Calculated properties

Mo3Se2S4, ultrathin sheet by PET-MAD-S 1.6 (machine-learned potential) (remark: doubtful: the cell and its end members may not have kept one structure) -> ΔE_mix vs. isostructural 2D MoSe2 and 2D MoS2 -4.386 meV atom⁻¹